r2SCAN+rVV10 gives tetragonal CoAgNi₄Ga₂ (I4/mmm) a volume per atom of 12.0 Å3/atom. optB88-vdW predicts that tetragonal K₂CdSnS₄ (I-4) (at a pressure of 2 GPa) has a computed bandgap energy of 1.73 eV. As measured, K2CdSnS4 (monoclinic) at ambient pressure has a band gap of 2.2 eV.